Calculations on a free pair of neutral carbon and indium atoms (in the lowest electronic state located) with scalar-relativistic r2SCAN yield an energy of the HOMO with the atoms 1.6 Å apart of -5.16 eV, an energy of the HOMO with the atoms 1.8 Å apart of -5.18 eV and an energy of the HOMO with the atoms 2 Å apart of -5.35 eV.
Calculations on an isolated pair of neutral Ne and Mn atoms (lowest electronic state found) with scalar-relativistic r2SCAN yield an energy of the HOMO with the atoms 0.125 Å apart of -6.06 eV, an energy of the HOMO with the atoms 0.15 Å apart of -6.16 eV, an energy of the HOMO with the atoms 0.2 Å apart of -5.40 eV, an energy of the HOMO with the atoms 0.25 Å apart of -4.83 eV, an energy of the HOMO with the atoms 0.3 Å apart of -4.52 eV and an energy of the HOMO with the atoms 0.35 Å apart of -4.01 eV.